Calculated properties

With r2SCAN, we obtain for K7Au5O2 (Immm) a V/N of 27.5 Å³/atom. With r2SCAN+U, we obtain for BaF8Sr2V (P2/m, monoclinic) a V/N of 15.9 Å³/atom. With r2SCAN, we obtain for LaMg9Sc2 (R-3m, rhombohedral) a V/N of 24.8 Å³/atom. With r2SCAN+rVV10, we obtain for In4S7Sr (Pmmn, orthorhombic) a V/N of 25.4 Å³/atom.